Calculated properties

With HSE06, we obtain for p-type carriers in ClOTb [P4/nmm, no. 129] a maximum power factor divided by relaxation time at 300 K of 32 ×10¹⁰ W/(m K² s), a maximum power factor divided by relaxation time at 600 K of 70 ×10¹⁰ W/(m K² s) and a maximum power factor divided by relaxation time at 900 K of 90 ×10¹⁰ W/(m K² s).

With r2SCAN, we obtain for N4SrWZn2 [I-42m, no. 121] (600 K) a frequency at 50% cumulative lattice thermal conductivity of 59 cm-1 and a frequency at 90% cumulative lattice thermal conductivity of 151 cm-1.